Computed values

With TPSSh, we obtain for H1 Li1 in R3m, #160 (-1.5% biaxial strain in the (0001) plane) a theoretical E<sub>g</sub> (direct) of 4.339 eV, a strain energy of 3.414 meV per atom and a ⟨σ<sub>∥</sub>⟩ (tension positive) of -2.153 GPa. Calculations on Ti6PtSn2 in P-62m with optB86b-vdW yield a density of states within about 0.2 eV of the Fermi energy of 0.974 states/eV per atom. With DFT (LDA), we obtain for As1 Bi2 P1 Sc4 in P2/m, #10 a mean atomic volume of 21.6 A^3/atom. Calculations on Cr1 Na1 S4 Ti1 in Cm, #8 (at 2.5 GPa) with MACE-MPA-0 (machine-learned potential) yield a lowest optical-branch frequency at the BZ center (negative for an imaginary mode) of 82.94 cm-1. With TPSS, we obtain for Au1 Ta3 in P4/mmm, #123 a density of states within about 0.2 eV of the Fermi energy of 0.912 states/eV per atom and a mean Fermi speed of 3.793 10⁵ m/s. Calculations on Au1 Pt2 Zn1 in I-4m2, #119 with DFT (LDA) yield an enthalpy of formation of -0.20 eV per atom. Calculations on rocksaline MgMoN<sub>2</sub> (+1.6% uniaxial strain along [11-20]) with EV93 yield a theoretical bandgap of 0.70 eV. With DFT-PBEsol, we obtain for Bi1 Ca2 Mg2 P2 Sb1 Sr2 in Cm, #8 a mean atomic volume of 28.1 A^3/atom.